First-principles data

compound	system	theory	remark	net spin magnetization integrated over the cell [μ_B]	largest single-site spin moment (m_max) [μ_B]
zinc blende SeZn	Sc-for-Zn substitution, 1 of 16 replaced	r2SCAN+D3(BJ)	doubtful	0.926	0.550
arsenopyrite-type IrN2	Pt-for-Ir substitution, 1 of 12 replaced	PBEsol	doubtful: the cell isn't fully relaxed	0.969	0.261